A sheet of HfVS2Se2 was studied in rVV10, where its magnetic moment equals 0.18 μB per atom. UKF₆(11-20) surface [R-3, #148] (7.7 Å thick film) was studied in DFT-r2SCAN, where its magnetic moment equals 0.12 μB per atom. Within rev-vdW-DF2, a sheet of MoFeO₄Cl [P4/nmm, #129] (1 monolayer) (remark: not the ground state) is found to have a magnetic moment of 0.71 μB per atom. NbVO₄(110) surface [C2/m, #12] (7.3 Å thick film) was studied in r²SCAN+D3(BJ)-ATM, where its magnetic moment equals 0.33 μB per atom.